Calculated properties

crystal  symmetry  case  theory  cell volume per atom [Å3/atom]
B3AlAsSb3  P3m1  -  HSE12s  19.1
Y$_{2}$AlInO$_{6}$  Cm, no. 8  ε$_{biax}$ = -3% in the (100) plane  r2SCAN+rVV10  12.3
InGa$_{3}$PSb$_{3}$  R3m, no. 160  -  OFR2  27.4
KNa$_{2}$BN$_{2}$  I4/mmm, no. 139  -  GGA-PBEsol  15.1